First-principles data

r²SCAN predicts that the (010) surface of BaMg2Ti2O7 (Imm2) (ending in half a plane of BaO over TiO2) has a filled surface states above valence top of 0.40 eV and a tensile surface stress averaged over directions of -0.1 N/m.

r²SCAN+rVV10 predicts that a (1 0 7) slab of anti-Ruddlesden–Popper Ca₄Bi₂O (terminated by a half layer of CaBi₂ over Ca) has a filled surface states above valence top of 0.60 eV, an empty surface states below conduction bottom of 0.35 eV and a tensile surface stress averaged over directions of -0.2 N/m.

r²SCAN predicts that a (1 1 0) slab of cubic PuO₂ (Fm3̄m, cubic) (terminated by PuO₂ over PuO₂) has a filled surface states above valence top of 0.20 eV and a tensile surface stress averaged over directions of 2.3 N/m.

r²SCAN gives the (01-12) surface of LiRhF6 (R-3) (ending in F over 2 F) a filled surface states above valence top of 0.17 eV and a tensile surface stress averaged over directions of 0.2 N/m.

r²SCAN gives the (100) surface of CaLaAl3O7 (P21) (ending in half a plane of La over Ca) a filled surface states above valence top of 0.28 eV and a tensile surface stress averaged over directions of -2.0 N/m.

r²SCAN gives a (0 1 0) slab of löllingite (FeAs₂) (terminated by As over Fe) a filled surface states above valence top of 0.39 eV and a tensile surface stress averaged over directions of 1.0 N/m.

r²SCAN+U gives the (001) surface of Ni3Fe4(PO4)6 (P-1) (ending in half a plane of O over FeO) a filled surface states above valence top of 0.33 eV and a tensile surface stress averaged over directions of 0.3 N/m.

r²SCAN+rVV10 predicts that the (110) surface of MnGa2Se4 (P-42m) (ending in half a plane of MnSe2 over Se) has a filled surface states above valence top of 0.51 eV and a tensile surface stress averaged over directions of 0.4 N/m.